Calculated properties

* GaAl3O6 (space group R3), neutral H interstitial, 40-atom cell, from the pure elements: DFT (PBEsol) E_form 3.78 eV
* RbNaH2O2 (space group Pm, No. 6), neutral H vacancy defect (site 2 of 2), 48-atom cell, from the pure elements: DFT (PBEsol) (remark: doubtful: it includes the strain energy of another functional's geometry) E_form 2.92 eV
* ordered In0.5Ga0.5N (space group R3m, No. 160), neutral In vacancy defect, 28-atom cell, from the pure elements: SevenNet-l3i5 (machine-learned potential) E_form 5.99 eV
* Ti5Ge3 (space group P6_3/mcm, No. 193), neutral H interstitial, 32-atom cell, Ti-rich: optB88-vdW (remark: doubtful: it includes the strain energy of another functional's geometry) E_form -0.53 eV
* TiPtSi (space group Pnma, No. 62), neutral Ti vacancy defect, 24-atom cell, from the pure elements: DFT (PBE) E_form 2.97 eV
* Nb2O5, neutral O vacancy defect (site 4 of 5) in a sheet, 28-atom cell, O-rich: DFT (r2SCAN) E_form 5.15 eV
* Ba2PbTiO6 (space group Fm-3m, No. 225), neutral antisite Pb on the Ba sublattice, 30-atom cell, from the pure elements: vdW-DF-cx E_form 4.71 eV
* Sn3GeSi2N8 (space group Pm, No. 6), neutral N vacancy defect (site 3 of 8), 28-atom cell, from the pure elements: PBE+D3 (remark: doubtful: it includes the strain energy of another functional's geometry) E_form 1.89 eV
* Ta5Ge3 (space group Fmmm, No. 69), neutral Ta vacancy defect (11-fold site), 32-atom cell, Ta-rich: DFT (PBEsol) E_form 2.37 eV
* Na3AlP2 (space group C2/c, No. 15), neutral Al vacancy defect, 24-atom cell, from the pure elements: optB86b-vdW (remark: doubtful: it includes the strain energy of another functional's geometry) E_form 4.16 eV
* Zr3TiPt4Si4 (space group Pm, No. 6), neutral antisite Si on the Pt sublattice (site 1 of 4), 24-atom cell, from the pure elements: PET-MAD-S 1.6 (machine-learned potential) E_form 1.88 eV
* Rb2WCl6 (space group Fm-3m, No. 225), neutral Cl vacancy defect, 36-atom cell, from the pure elements: DFT (PBE) E_form 3.05 eV